Computed values

compound & case & theory & remark & free-surface segregation energy from an interstitial site in bulk TiSi2 (negative if bound) (solute on the SiC fracture surface) [eV] \\
\hline
interstitial N at the coincidence interface of C54 TiSi2(001) with Si-terminated 3C-SiC(111) & one solute atom per 0.59 nm², matched at 3:7 surface cells, rotated by 10.7°, SiC strained by 1.6% and 1%, with a the shortest axis and c the longest & DFT-r2SCAN & not checked against measurements; an idealized interface, with no sites tried inside the SiC; includes a transfer of charge that parted faces wouldn't have & -1.62 \\